DFT results

Al4W [Cm, No. 8], In-on-Al substitution (site 2 of 7), substituted fraction x = 1/24 by MACE-MPA-0 (machine-learned potential) => energy of substitution 1.04 eV
NaMnSi2O6 [C2/c], Pt substituting for Mn, 1 in 4 by hybrid DFT (HSE06) => energy of substitution 4.54 eV
Sc2RuZn2 [I4/mmm], In substituting for Zn, 1 in 10 by DFT-PBEsol => energy of substitution 0.23 eV
tantalum disilicide (TaSi2) [P3212, No. 153], Mg-on-Ta substitution, substituted fraction x = 1/9 by OFR2 (remark: doubtful: it includes the strain energy of another functional's geometry) => energy of substitution 2.60 eV
Ba2NRuZn [P4/mmm, No. 123], F-on-N substitution, substituted fraction x = 1/6 by GAM (remark: doubtful: it includes the strain energy of another functional's geometry) => energy of substitution -3.38 eV
Ba2BiTaO6 [R-3], Pb substituting for Bi, 1 in 4 by vdW-DF-cx (remark: doubtful: it includes the strain energy of another functional's geometry) => energy of substitution 0.90 eV
YZnGa2 [P4/mmm], La substituting for Y, 1 in 8 by SevenNet-0 (machine-learned potential) => energy of substitution 0.04 eV
Bi2Si3O9 [P63/m], K substituting for Bi, 1 in 4 by AM05 (remark: doubtful: it includes the strain energy of another functional's geometry) => energy of substitution 1.95 eV
aluminum monoxycarbide (Al2CO) [I-42d, No. 122], F-on-O substitution, substituted fraction x = 1/8 by MS2 (remark: doubtful: it includes the strain energy of another functional's geometry) => energy of substitution 2.85 eV
rutile germanium dioxide, Na-on-Ge substitution, substituted fraction x = 1/16 by hybrid DFT (HSE06) => energy of substitution 9.07 eV
Cu4IrNb [F-43m, No. 216], Zn-on-Cu substitution, substituted fraction x = 1/16 by hybrid DFT (HSE06) (remark: doubtful: it includes the strain energy of another functional's geometry) => energy of substitution -0.16 eV
B2Cu2S3Se [C2, No. 5], P-on-S substitution (site 2 of 2), substituted fraction x = 1/12 by DFT (LDA) (remark: doubtful: it includes the strain energy of another functional's geometry) => energy of substitution 1.30 eV
Heusler AlCo2Ti [Fm-3m, No. 225], Nb-on-Al substitution, substituted fraction x = 1/8 by DFT-PBEsol => energy of substitution 2.08 eV
6R-TaSe2 [R3m], Zr substituting for Ta (site 1 of 2), 1 in 8 by mBEEF (remark: doubtful: it includes the strain energy of another functional's geometry) => energy of substitution -1.78 eV
Ge4Sn3 [P-1, No. 2], Sb-on-Sn substitution (site 3 of 3), substituted fraction x = 1/12 by PET-MAD-S 1.6 (machine-learned potential) => energy of substitution 0.40 eV
magnesium aluminate (MgAl2O4) [I41/amd, No. 141], Au-on-Al substitution, substituted fraction x = 1/8 by PET-OMAD-S (machine-learned potential) => energy of substitution 9.09 eV
dimanganese boride (Mn2B) [I4/mcm, No. 140], vanadium-on-Mn substitution, substituted fraction x = 1/16 by DFT-PBEsol => energy of substitution -0.26 eV
Ce2Si7 [Cmmm], Sn substituting for Si (4-fold site), 1 in 28 by DFT-PBEsol => energy of substitution 0.85 eV
Hg6SSe5 [P1, No. 1], Br-on-Se substitution (site 5 of 5), substituted fraction x = 1/10 by DFT-PBEsol => energy of substitution -0.21 eV
AuFe2Hf5 [I4/mcm, No. 140], Nb-on-Hf substitution (14-fold site), substituted fraction x = 1/20 by GAM (remark: doubtful: it includes the strain energy of another functional's geometry) => energy of substitution 0.56 eV
CoGeMn [P63/mmc, No. 194], Mg-on-Co substitution, substituted fraction x = 1/12 by DFT-PBEsol => energy of substitution 1.51 eV
η-Fe5Si3, Co-on-Si substitution, substituted fraction x = 1/12 by DFT (r2SCAN) (remark: doubtful: the cells may differ in a second way, such as a distortion that only some of them made, so their differences needn't come from the stated change) => energy of substitution 0.67 eV
SrY2O4 [Cmcm], Ba substituting for Sr, 1 in 4 by hybrid DFT (HSE06) (remark: doubtful: it includes the strain energy of another functional's geometry) => energy of substitution 0.46 eV
KNb2O6Sr [Cmmm, No. 65], S-on-O substitution (site 2 of 2), substituted fraction x = 1/18 by SevenNet-0 (machine-learned potential) => energy of substitution 3.42 eV